Simulation summary

Formula  Space group  System  Functional  Remark  Result  lab value
ordered Hg0.2Cd0.8S  R3m  -  Stillinger-Weber (force field)  -  elastic constant C44 34.49 GPa; Poisson's ratio (Hill average) 0.249; longitudinal speed of sound in a polycrystal 4.565 km/s; transverse speed of sound in a polycrystal 2.638 km/s; elastic Debye temperature 298.6 K  -
Al2NP  P3m1  +2.25% shear strain between [0001] and [1-100]  PET-OMat-S (machine-learned potential)  -  lowest optical phonon at the zone centre (negative if imaginary) 146.1 cm⁻¹  -
GeSi5  P3m1  +2% biaxial strain in the (0001) plane, other dimensions held  DFT (PBE)  -  mean distance to the nearest neighbour 2.409 Å; shortest distance from Ge to its first shell of neighbours 2.434 Å; longest distance from Ge to its first shell of neighbours 2.460 Å  -
high quartz (SiO2)  -  -1.2% biaxial strain in the (0001) plane  PBE0@PBE  -  computed band gap 8.15 eV  unstrained SiO2 (amorphous): band gap = 8.9 eV (approximate)
Sr2HfNbO6  P4/mmm  at 9 GPa  r2SCAN meta-GGA  -  volume 13.0 Å³/atom  -
LiInO2  I41/amd  -2.4% biaxial strain in the (001) plane  PET-MAD-S 1.6 (machine-learned potential)  without LO-TO splitting  top optical phonon 635 cm-1  -
GaAuSeTe  R3m  -  DFT-LDA  -  density of states within about 0.2 eV of the Fermi level 0.683 states/eV per atom; mean Fermi velocity 4.156 10⁵ m/s  -
WZrO4F2  Pmmm  -  DFT (PBE)  -  lattice constant a 3.911 Å; lattice constant b 4.149 Å; lattice constant c 7.982 Å; density 4.834 g/cm³; mean distance to the nearest neighbour 1.939 Å  -
antiperovskite InLa3C  -  -  DFT (PBE)  -  density of states within about 0.2 eV of the Fermi level 0.730 states/eV per atom; shear modulus (Hill average) 37.43 GPa; Young's modulus (Hill average) 91.86 GPa; elastic constant C11 107.6 GPa; elastic constant C12 30.32 GPa; elastic constant C44 36.63 GPa  -
ordered Ge0.25Si0.75O2  P-4  -  GLLB-SC  -  computed smallest direct gap 8.901 eV  -
Pt2Hf2SSe7  P3m1  -  optB86b-vdW  doubtful: it includes the strain energy of another functional's geometry  energy of formation -0.90 eV/atom  -
Cu2NiPt  R-3m  -  DFT-LDA  -  computed band gap 0.00 eV  -
VCoRbO4  Pna21  -  PBE+U  -  largest spin moment on one atom 2.650 μB  -
ordered Al0.5Ga0.5P  P-4m2  -0.75% uniaxial strain along [110]  PET-OMAD-S (machine-learned potential)  -  lowest optical phonon at the zone centre (negative if imaginary) 110.7 cm⁻¹  -
AuSn2  Pbca  +0.75% biaxial strain in the (001) plane  SCAN  -  density of states within about 0.4 eV of the Fermi level 0.353 states/eV per atom  -
ZnCd3Te2Se2  Pm  -0.75% biaxial strain in the (001) plane  Stillinger-Weber (force field)  -  volume 29.1 Å³/atom  -